Within r2SCAN+rVV10, ordered Mg$_{0.8}$Zn$_{0.2}$Se in #36 is found to have a theoretical least direct gap of 3.01 eV.